Calculated properties

At the DFT-HSE06 level, Nb substituting for Ta (site 2 of 2) in SrTa4O11 (P6322) (1 in 8) (remark: doubtful) shows a substitution energy E<sub>sub</sub> of 0.75 eV. At the DFT-PBEsol level, neutral interstitial Zn in Pt-Zn-Sn compound Pt<sub>2</sub>Zn<sub>3</sub>Sn<sub>2</sub> (P6<sub>3</sub>/mmc) (simulation box of 42 atoms) shows a DOS near E<sub>F</sub> (about ±0.4 eV) of 0.257 states/eV per atom. According to PET-OMat-S (machine-learned potential), a Pt atom occupying an Au lattice site (site 2 of 2) in Ca-Au-In compound Ca<sub>5</sub>Au<sub>4</sub>In (P4/mmm) (substitution level 1/16) has a substitution energy E<sub>sub</sub> of -0.12 eV. According to DFT-r2SCAN, F substituting for O (site 2 of 2) in LiLa2AuO2Te2 (P-4m2) (1 in 8) has a lattice constant a of 4.219 Å, a c-axis length of 9.810 Å, an average bond length at the dopant site (4 nearest neighbors) of 2.527 Å and a ΔV<sub>atom</sub>/V<sub>atom</sub> of 0.247 %. According to DFT (LDA), InAlBP<sub>3</sub>(11-20) (P3m1) (thickness t = 7.4 Å) has an electron affinity (EA) of 4.59 eV. At the DFT-r2SCAN level, a neutral Pd vacancy (site 1 of 3) in Ba-Mg-Pd-In compound Ba<sub>2</sub>MgPd<sub>4</sub>In<sub>3</sub> (P-4m2) (simulation box of 30 atoms) shows an avg. 1NN radial relaxation around the defect (+ outward, − inward) of -0.141 Å and a largest displacement magnitude among host-lattice atoms of 0.160 Å. At the DFT-HSE06 level, a Mn atom occupying a Ti lattice site in titanium rhodium arsenide (TiRhAs) (P31m) (substitution level 1/9) shows a substitution energy E<sub>sub</sub> of 1.37 eV. According to DFT-PBEsol, a neutral Sr vacancy in bcc Sr (simulation box of 32 atoms) has a DOS near E<sub>F</sub> (about ±0.4 eV) of 1.404 states/eV per atom. At the DFT-HSE06 level, a neutral Rh vacancy in Ca2Rh3As (R-3m) (24-atom cell) shows a DOS near E<sub>F</sub> (about ±0.4 eV) of 0.360 states/eV per atom. According to r²SCAN+rVV10, a Nb atom occupying a Co lattice site in D019 MoCo<sub>3</sub> (substitution level 1/18) (remark: doubtful: it includes the strain energy of another functional's geometry) has a substitution energy E<sub>sub</sub> of 0.88 eV. According to r²SCAN+rVV10, Sc substituting for Y in Y3Rh2NiIn3 (P31m) (1 in 9) has a substitution energy E<sub>sub</sub> of 0.26 eV. According to DFT-PBEsol, the neutral H interstitial in Y-Ni-Cu compound YNi<sub>4</sub>Cu<sub>8</sub> (C2/m) (simulation box of 26 atoms) has a DOS near E<sub>F</sub> (about ±0.4 eV) of 0.576 states/eV per atom. At the MACE-MPA-0 (machine-learned potential) level, CrMoCN (P3m1) shows a formation enthalpy of -0.18 eV/atom. At the DFT-HSE06 level, a Sc atom occupying a Bi lattice site in zircon-type BiVO<sub>4</sub> (substitution level 1/6) shows a computed largest gap near E<sub>F</sub> of 3.622 eV and a computed HOMO-LUMO gap of 3.622 eV. According to PBEsol+DMFT, ZrMnCu4 (F-43m) has a largest persistent d-electron local moment in the paramagnet of 3.445 Bohr magnetons and a largest instantaneous d-electron local moment of 3.589 Bohr magnetons. At the DFT-PBEsol level, an Au atom occupying a Ni lattice site in Co-Ni-Al compound CoNi<sub>2</sub>Al<sub>4</sub> (R-3m) (substitution level 1/8) shows a substitution energy E<sub>sub</sub> of 0.76 eV. According to DFT-r2SCAN, the (100) surface of BaAg2Zn2 (I4/mmm) (7.1 Å film) has an electron work function of 3.19 eV. At the r²SCAN+SOC level, a neutral Pt vacancy (site 2 of 5) in V-Pt-Au compound VPt<sub>12</sub>Au<sub>3</sub> (P4/mmm) (simulation box of 32 atoms) shows a DOS near E<sub>F</sub> (about ±0.4 eV) of 1.008 states/eV per atom. According to PET-OMat-S (machine-learned potential), the Cs-Pt-Bi compound Cs<sub>2</sub>PtBi<sub>2</sub> (Cmcm) has an isotropic shear modulus μ (Hill approximation) of 5.97 GPa, a Hill-averaged Young's modulus of 15.65 GPa, a ν<sub>H</sub> of 0.311, a longitudinal wave velocity of the polycrystalline aggregate of 1.805 km s⁻¹, a polycrystalline transverse sound velocity of 0.945 km s⁻¹ and a θ<sub>D</sub> from elastic constants of 89.36 K. At the DFT-r2SCAN level, a neutral Pd antisite on the Pt site in Sc-Pt-Pd compound ScPtPd<sub>6</sub> (P4/mmm) (32-atom cell, μ<sub>i</sub> = μ<sub>i</sub>(pure element)) shows a formation energy E<sub>f</sub> of 0.02 eV. At the DFT-r2SCAN level, the (110) facet of strontium niobium oxide (Sr<sub>2</sub>Nb<sub>2</sub>O<sub>7</sub>) (C2/m) (thickness t = 11.2 Å) shows an electron affinity (EA) of 1.88 eV. At the DFT-r2SCAN level, Sr<sub>2</sub>Sc<sub>4</sub>S<sub>5</sub>O<sub>3</sub> (Amm2) shows an avg. distance from S to its 2 NNs of 2.517 Å. According to DFT-PBEsol, neutral interstitial H in cesium lithium manganese hydride (Cs<sub>2</sub>LiMnH<sub>6</sub>) (P-3) (simulation box of 30 atoms) has a total spin magnetic moment of the cell of 4.999 Bohr magnetons and a max. atomic spin moment m<sub>s</sub> of 2.047 Bohr magnetons. At the r²SCAN+rVV10 level, a neutral W antisite on the Te site in 2H-WTe<sub>2</sub> (simulation box of 24 atoms) shows an avg. 1NN radial relaxation around the defect (+ outward, − inward) of -0.262 Å and a largest displacement magnitude among host-lattice atoms of 0.270 Å. At the DD-RSH-CAM level, a Rh atom occupying a Nb lattice site in ilmenite LiNbO<sub>3</sub> (substitution level 1/8) shows a computed HOMO-LUMO gap of 2.919 eV, a total spin magnetic moment of the cell of 2 Bohr magnetons and a max. atomic spin moment m<sub>s</sub> of 1.285 Bohr magnetons. According to DFT-r2SCAN, a neutral Si vacancy (site 3 of 5) in W<sub>4</sub>MoGe<sub>5</sub>Si<sub>5</sub> (Cm) (simulation box of 30 atoms) has a DOS near E<sub>F</sub> (about ±0.4 eV) of 0.324 states/eV per atom. At the DFT-PBEsol level, a Mg atom occupying a Ti lattice site (12-fold site) in Ti-Cu-Ga compound Ti<sub>6</sub>CuGa<sub>2</sub> (P-62m) (substitution level 1/18) shows a substitution energy E<sub>sub</sub> of 0.40 eV. At the DFT-PBEsol level, Mn6Fe6Co2Ni (Cm) shows a density of 9.232 g/cm3, an average nearest-neighbor distance of 2.378 Å, a lattice constant a of 4.198 Å, a length of lattice vector b of 7.267 Å, a c-axis length of 10.02 Å and a ∠(a, c) of the conventional cell of 98.09 deg. According to vdW-DF3-opt1, a two-dimensional crystal of silver technetium iodide (Ag<sub>2</sub>TcI<sub>6</sub>) (R-3) (2-layer stack) (remark: doubtful: the average over energy may be far from the value at the Fermi level itself, and can even change the other way) has a DOS near E<sub>F</sub> (about ±0.2 eV) of 1.016 states/eV per atom. At the DFT-PBEsol level, a neutral As vacancy (next to 2 Mo, 1 P and 1 W) in W<sub>2</sub>Mo<sub>2</sub>P<sub>5</sub>As<sub>3</sub> (Cm) (simulation box of 36 atoms) shows a DOS near E<sub>F</sub> (about ±0.4 eV) of 0.360 states/eV per atom. At the r²SCAN+rVV10 level, the (100) facet of lanthanum rhodium nickel phosphide (LaRhNiP<sub>2</sub>) (P4/nmm) (thickness t = 6.1 Å) shows an electron work function of 3.76 eV. At the DFT-r2SCAN level, the (0001) facet of Ir-Cu compound Ir<sub>3</sub>Cu<sub>2</sub> (R-3m) (thickness t = 10.7 Å) shows a γ<sub>surf</sub> of 2.37 J m-2.